Calculated properties

Q: What does DFT-LDA give for Cd5BeTe6 (space group P3m1)?
A: The computed Eg is 0.61 eV.

Task: estimate the DFT (r2SCAN) result for In2Ga3P4Sb (space group Cm).
Answer: harmonic average of the effective mass of holes over crystal directions 0.168 m0

Task: estimate the BEEF-vdW result for Ni8PtFeMn2 (space group Cm).
Answer: net magnetization 1.22 Bohr magnetons per atom

Task: estimate the HSE06+D3 result for GeCl3F3Si (space group C2/m) (under an applied pressure of 2 GPa).
Answer: computed Eg 6.36 eV